HSE predicts that YB4 (P4/mbm) has a formation enthalpy of -0.64 eV/atom. Measurements on YB4 (P4/mbm) find a formation enthalpy of -261.7 kJ/mol (UB4 type, 298 K, reaction calorimetry with Pt).